r²SCAN+rVV10 shifted to the HSE06 gap gives Ag2CeBaBr8 (space group P-1) a 589 nm refractive index along an indicatrix axis inclined at 57° to a of 1.56, a 589 nm refractive index along an indicatrix axis inclined at 21° to b of 2.06 and a 589 nm refractive index along an indicatrix axis inclined at 42° to a of 2.23.
r2SCAN predicts that ScMnSe3 (space group R-3) has a calculated band gap Eg of the nonmetallic spin channel of 1.37 eV.
r2SCAN gives SnIn4Au3Sr2 (space group P-4m2) a real dielectric function ε1(633 nm) of -9.1 and an imaginary part of the dielectric constant at a wavelength of 633 nm of 16.
r2SCAN predicts that lithium gadolinium double tungstate (LiGdW2O8) (space group P2/c) has a formation enthalpy of -2.72 eV atom⁻¹.
r2SCAN gives Ca2Al3O8H3 (space group Cmce) an average QTAIM charge of Ca of 1.64 e, an average QTAIM charge of Al of 2.56 e, an average QTAIM charge of O of -1.59 e and an average QTAIM charge of H of 0.59 e.
r2SCAN predicts that AgPd2Y3 (space group Cmmm) has a density of states at the Fermi energy of 0.67 per eV per atom.
r2SCAN predicts that AgPt5Y6 (space group Immm) has an average QTAIM charge of Y of 1.73 e, an average QTAIM charge of Pt of -1.87 e and an average QTAIM charge of Ag of -1.03 e.
HSE06 gives CuAsO2 (space group P-1) a calculated smallest direct band-gap energy Eg,dir of 2.45 eV and a bandgap calculated with spin–orbit coupling (SOC) of 2.37 eV.